Simulation summary

Ba2Ge in P-62m by DFT (r2SCAN) => magnetic moment per atom 0.0 Bohr magnetons per atom
Ge₃As₆S in Cm by r²SCAN+rVV10 => magnetic moment per atom 0.0 Bohr magnetons per atom
ordered Ta₀.₅Nb₀.₅C in R3̄m by DFT (r2SCAN) => magnetic moment per atom 0.0 Bohr magnetons per atom
RhMn₂O₆ in P4₂/mnm by DFT (r2SCAN) => magnetic moment per atom 0.0 Bohr magnetons per atom
AlTiAs₂ in P6₃/mmc by r²SCAN+rVV10 => magnetic moment per atom 0.0 Bohr magnetons per atom
InSc₃LaN₅ in P1 by DFT (r2SCAN) (remark: the magnetic order is undecided) => magnetic moment per atom 0.0 Bohr magnetons per atom
BeB₂N₂ in Pnnm by DFT (r2SCAN) => magnetic moment per atom 0.0 Bohr magnetons per atom
AlPdAg₂ in Pmma by DFT (r2SCAN) => magnetic moment per atom 0.0 Bohr magnetons per atom
SiB2CS2 in P3m1 by DFT (r2SCAN) => magnetic moment per atom 0.0 Bohr magnetons per atom
NbGd₂O₅ in P2₁/c by DFT (r2SCAN) => magnetic moment per atom 0.0 Bohr magnetons per atom
Bi₂CaSiO₆ in P2₁/m by DFT (r2SCAN) => magnetic moment per atom 0.0 Bohr magnetons per atom
TaGdB₄ in Pbam by DFT (r2SCAN) (remark: the magnetic order is undecided) => magnetic moment per atom 1.2 Bohr magnetons per atom
RaCu2O2 in I41/amd by DFT (r2SCAN) => magnetic moment per atom 0.0 Bohr magnetons per atom
AgCaSi in Imm2 by DFT (r2SCAN) => magnetic moment per atom 0.0 Bohr magnetons per atom
La2Ni2Se5 in P21/m by r²SCAN+rVV10 => magnetic moment per atom 0.0 Bohr magnetons per atom
BeZn₄O₅ in P2₁ by DFT (r2SCAN) => magnetic moment per atom 0.0 Bohr magnetons per atom
RbSrSb in P4/nmm by r²SCAN+rVV10 => magnetic moment per atom 0.0 Bohr magnetons per atom
AgBr in P4̄2₁m by DFT (r2SCAN) => magnetic moment per atom 0.0 Bohr magnetons per atom
CoAs in Pnma by DFT (r2SCAN) => magnetic moment per atom 0.2 Bohr magnetons per atom
Zn2Ti2O5 in C2/m by r²SCAN+U => magnetic moment per atom 0.0 Bohr magnetons per atom
Mn₂La₃N₅ in Immm by DFT (r2SCAN) => magnetic moment per atom 0.0 Bohr magnetons per atom
Bi₅LaO₉ in Cm by r²SCAN+rVV10 => magnetic moment per atom 0.0 Bohr magnetons per atom
NbY₂S₅ in P1 by r²SCAN+rVV10 (remark: the magnetic order is undecided) => magnetic moment per atom 0.0 Bohr magnetons per atom
Cu₅O₄ in P1̄ by hybrid DFT (HSE06) => magnetic moment per atom 0.0 Bohr magnetons per atom
Zn₄B₆O₁₃ in I4̄3m by hybrid DFT (HSE06) => magnetic moment per atom 0.0 Bohr magnetons per atom
SrZnS2 in Cmc21 by DFT (r2SCAN) => magnetic moment per atom 0.0 Bohr magnetons per atom
Rh₂Mg₃H₁₂ in P3̄ by DFT (r2SCAN) => magnetic moment per atom 0.0 Bohr magnetons per atom
Mg3FeInN4 in P63mc by DFT (r2SCAN) => magnetic moment per atom 0.0 Bohr magnetons per atom
LiBa4MnWTeO12 in P3m1 by r²SCAN+U => magnetic moment per atom 0.0 Bohr magnetons per atom
CoFe₃B₃ in I4₁/amd by DFT (r2SCAN) (remark: the magnetic order is undecided) => magnetic moment per atom 1.0 Bohr magnetons per atom
Ta₂Mg₃N₄ in Cm by DFT (r2SCAN) => magnetic moment per atom 0.0 Bohr magnetons per atom
Cr2Ru3Al in P-3m1 by DFT (r2SCAN) => magnetic moment per atom 0.0 Bohr magnetons per atom